DFT results

crystal  symmetry  system  theory  remark  result
SbScSeTe<sub>2</sub>  -  freestanding sheet  r2SCAN+rVV10  -  calculated energy gap 1.2 eV
C<sub>6</sub>GeSi  P-4m2  1/1 superlattice  GGA-PBEsol  -  atomic volume 8 Å3/atom
InGa2AlO6  R3  -  GW (G0W0 from PBE)  -  calculated energy gap 4.7 eV
ZrTiCl2F2  P-6m2  1 + 1 superlattice  GGA-PBEsol  doubtful  magnetization M 0.3 μB/atom